At the hybrid DFT (HSE06) level, interstitial-type H defect near the boundary of non-crystalline Y2O3 on non-crystalline SiO2 (in a-Y2O3, 5.6 Å from interface 2, nearest neighbours 1 O + 1 Y (q = +1) and 4 Y (q = -2)) (remark: one site in one model; its depth differs with its charge; this method missed its lab check) shows an a_iso (89Y, atom with the most spin, q = -2) of -88.1 MHz.